DFT results

[optB88-vdW] PdKH (No. 63), neutral K monovacancy (VK), 36 atoms per supercell (remark: doubtful: the moment doesn't fit the electron count, so bands are partly filled on this k-mesh): net spin moment of the cell = 0.664 μB, largest spin moment on one atom = 0.087 μB
[HSE06] NbV3Mo2Si4 (Amm2): formation energy = -0.53 eV per atom